Computed values

1. interstitial H near the interface of Al2O3 on cation-terminated In0.5Ga0.5As(001), 0.1 Å into the amorphous Al2O3 from interface 1, the upper cation-terminated (001) face of In0.5Ga0.5As against Al2O3, bonded to 1 O at charge +1, bonded to 1 O at charge -1: HSE06 (remark: one site in one model; the H stays a proton, with its electrons on the stack's own atoms; this method missed its lab check) effective correlation energy U (negative for negative-U behavior), charge state 0 -0.37 eV
2. migration of B atoms through the bulk tungsten lattice: RPBE (remark: the same calculation in r2SCAN missed its lab check) migration energy of the B interstitial 1.57 eV
3. Y₂O₃ with an amorphous structure, one triplet O2 molecule, at one cell's bottleneck, in a ring of 4 Y and 4 O atoms, centred 1.74 Å from the nearest atom of the undisturbed glass, closest contact O to O 2.08 Å, at the transition state: r2SCAN+rVV10 (remark: a learned potential made the glass; the search can miss sites where the gas takes an electron or reacts; for the intact gas, which may also react with the glass; the gas is partly an ion, which semilocal DFT favours; some of the gas's spin passes to the glass; the barrier is only a lower bound for its path) highest harmonic eigenfrequency of the guest with the glass immobilised 990 cm^-1, harmonic wavenumber ν̃ of the 2nd highest guest mode in a rigid glass matrix 410 cm^-1, 3rd highest harmonic frequency from the guest-only partial Hessian 360 cm^-1, ω_harm of the guest (4th highest mode, fixed host) 280 cm^-1, ω_harm of the guest (5th highest mode, fixed host) 220 cm^-1
4. wurtzite BeO [P63mc], Ga on Be's site next to a vacancy of Be, in the lowest form on its migration path: HSE06 (remark: a rival form or path lies close; not checked against measurements) defect relaxation volume in charge state -1 at E_F = E_VBM 10.9 Å3, ΔV_rel (q = -1, E_F = E_C) 2.9 Å3
5. amorphous multicomponent oxide with In, Ga and Zn cations in a mole ratio of 2:3:1, Ga atom (bonded to 3 O and 1 H; to 4 O without the defect; 1.56 Å from the defect) at an O vacancy with one H 2.9 Å away (charge -1; as H on metal; the missing O was bonded to 1 In and 2 Ga; the metals nearest to the vacant site are Ga at 1.4 Å, Ga at 1.6 Å, In at 2.2 Å, Ga at 2.8 Å and Ga at 3.5 Å): r2SCAN (remark: not checked against measurements; a learned potential made the glass; metals trap two of the electrons, and in HSE06 such forms are almost never as stable as charge +1; without the cell's charged background, about 0.2 eV higher per unit of positive charge; with the core hole its sign may differ) Ga 1s BE shift (initial state only) vs. mean Ga BE of the defect-free film 0.11 eV, Ga 1s BE shift (initial state only, same atom, defective minus pristine) 0.13 eV
6. silicon dangling bond back-bonded to three silicon atoms near the interface of SiO₂ with Si(001) (model #3), 0.8 Å into the Si from interface 2, total charge 0, reaction: Si• + HCl → Si-Cl + H: r2SCAN (remark: one path at one site in one model; the start was held apart, and is no minimum; the released atom ends up bonded, not free; may include a change elsewhere in the stack; only H's modes are counted; not checked against measurements) vibrational zero-point term in the forward activation barrier for ¹H -0.097 eV, ZPE correction to E_a,fwd with D in place of H -0.068 eV, zero-point energy correction to the reverse barrier for hydrogen -0.055 eV, zero-point energy correction to the reverse barrier for deuterium -0.039 eV, ΔZPE of reaction for H -0.041 eV, change in reaction energy due to zero-point energy, deuterated -0.029 eV
7. niobium mononitride [Fm3̄m, #225], stretched along [211], otherwise unconstrained: RPBE (remark: not checked against measurements; in r2SCAN the structure is unstable, or nearly so, even before it's strained; earlier instabilities weren't tested) ε_eng at peak tensile stress 22.5 %
8. amorphous SiO₂ surface with 1.4 free OH/nm², etch step (*O)3Si(OH) + HF(g) + H2O(g) → (*O)3SiF + H2O(g) + H2O(g) (HF replacing OH, with H2O as the proton's relay), Si site, reactant r(Si-O) = 1.62, 1.63, 1.65, 1.66 Å, rupture of the 1.62 Å bond, A_cell = 1.45 nm²: transition-state theory on r2SCAN+rVV10 (remark: this method missed its lab check on barriers; one patch of a glass that a learned potential made; one site of one small amorphous model; the products lie above the transition state; the surface is metastable, as it has a lower form) log₁₀ of the surface reaction rate constant k (s⁻¹) from the adsorbed state at 25 °C 1.4, log₁₀ of the surface reaction rate constant k (s⁻¹) from the adsorbed state at 250 °C 5.6, log₁₀ of the surface reaction rate constant k (s⁻¹) from the adsorbed state at 600 °C 7.8
9. H-adsorbed Au(100) (θ = 5.9 H/nm², initially adsorbate-free surface), reaction 1/2 H2(g) → H(surface), surface area of 1.34 nm² per cell: rev-vdW-DF2//r2SCAN+rVV10 (remark: r2SCAN+rVV10 missed its lab check) coverage-averaged reaction energy, 0 → this coverage 0.07 eV, coverage-averaged reaction energy, 3.0 nm⁻² → this coverage 0.07 eV
10. zinc-blende InAs [F-43m], Co on In's site, charge -1, 3 unpaired electrons, no free-carrier scattering, 1e20 defects/cm³: r2SCAN + T-matrix and Boltzmann transport (remark: this method missed its lab check on dopants that give free carriers; the defect's scattering is probably a little low; leaves out scattering by the defect's spin or reorientation; the host's gap nearly or wholly closes in this functional) mean phonon-defect scattering rate at 0.5 THz (force-constant perturbation only) 0.029 ns⁻¹, mean phonon-defect scattering rate at 1 THz (force-constant perturbation only) 0.81 ns⁻¹, mean phonon-defect scattering rate at 1.5 THz (force-constant perturbation only) 14 ns⁻¹, mean phonon-defect scattering rate at 2 THz (force-constant perturbation only) 39 ns⁻¹
11. Si(100)-2×1 saturated with one NH₂ and one H per dimer (NH₂ groups aligned on one side of the row), band of the rock of NH2 bonded to Si (3 modes per cell) at the reacting site after the step N-H* + MoO2Cl2 → N-MoO2Cl* + HCl, in-plane cell area of 1.2 nm²: rev-vdW-DF2 (remark: not checked against measurements; the product may have lower forms) infrared intensity I_⊥ (per cell, field perpendicular to the surface plane) 49 km/mol
12. SiH2(NHtBu)2 adsorbed on hydroxylated rutile SnO2(110), with 4.7 terminal OH and 4.7 bridging OH per nm², associative (non-dissociative) adsorption at 0.58 nm⁻²: r2SCAN+rVV10 (remark: not checked against measurements; depends on the slab's thickness; at best metastable, as a reacted form is lower in r2SCAN+rVV10) adsorption energy, defined as E(adsorbate/surface) − E(surface) − E(free adsorbate) -0.92 eV
13. bare tetragonal SrTiO3(001), TiO2-ended, ordered monolayer of the carboxylic acid C7H6O2 (R-COOH → RCOO* + H*, R = phenyl, H* on a surface anion): BEEF-vdW on rev-vdW-DF2 geometries (remark: not checked against measurements; a small difference, which magnifies errors) ΔE_rxn per additional molecule for a coverage change from 2.20 to 3.30 nm⁻² (exothermic if negative) -2.1 eV, ΔE_rxn per additional molecule for a coverage change from 3.30 to 4.95 nm⁻² (exothermic if negative) -0.6 eV
14. alpha-calcium fluoride, complex of yttrium incorporated on the calcium sublattice and sodium incorporated on the calcium sublattice, minimum-energy configuration at every charge state: r2SCAN (remark: not checked against measurements) Ω_rel at q = 0 0.5 Å3, biaxial strain coefficient of the defect formation energy ((001) plane, tensile positive), lowest value over all orientations, charge state 0 -6 meV/%, maximum dE_f/dε over defect orientations for biaxial tensile strain in the (001) plane, charge state 0 -4 meV/%, minimum ∂E_form/∂ε over orientations, uniaxial tension along [110] with lateral relaxation, charge state 0 -3 meV/%, strain derivative of the defect formation energy for uniaxial stress along [110] (tensile strain positive), charge state 0, maximum over defect orientations 0 meV/%
15. bond-breaking step P(CH₃)₂* → PCH₃* + CH₃* on η2-CuAl(001) (b < c < a) terminated in Al/Cu: rev-vdW-DF2 phosphorus-carbon distance in the activated complex (bond being broken) 2.22 angstrom, magnitude of the TS imaginary frequency with the slab atoms held fixed 341 cm^-1, net Bader charge of the adsorbate at the transition state -1.03 e, ZPE(TS) − ZPE(reactant state) -0.08 eV
16. amorphous multicomponent oxide with In, Ga and Zn cations in a mole ratio of 5:1:6, hydroxyl's H at interstitial H (charge -1; with two electrons trapped on metals): LAK on r2SCAN geometries (remark: such values missed their lab check, which had only other elements; a learned potential made the glass; most sites may ionize in a larger cell; some sites aren't minima in HSE06; most sites include a lasting rearrangement of the glass; most sites are probably less stable than at charge +1) arithmetic mean of the ²H C_Q magnitudes at 31 sites 0.245 MHz, unsigned quadrupolar coupling C_Q of the ²H nucleus, lowest value among 31 sites 0.149 MHz, largest absolute ²H quadrupole coupling constant C_Q among 31 sites 0.296 MHz, variability (1 SD) in the magnitude of the ²H QCC (C_Q) across 31 sites 0.042 MHz, unsigned quadrupolar coupling C_Q of the ²H nucleus, average of the 6 sites where its oxygen atom has bonds to 2 In and 1 Zn 0.234 MHz, size of the quadrupole coupling C_Q of ²H (mean over the 4 sites where its O is bonded to 1 In, 1 Ga and 1 Zn) 0.258 MHz